## amorphous TiO2 with 4.1 OH per nm², reaction O-H* + MoO2Cl2 → O-MoOCl2(OH)*, 1.46 nm² cell
rev-vdW-DF2//r²SCAN+rVV10 results
remark: not checked against measurements; one patch of a glass that a learned potential made
reaction energy (from the separated reactants to the adsorbed products): -0.94 eV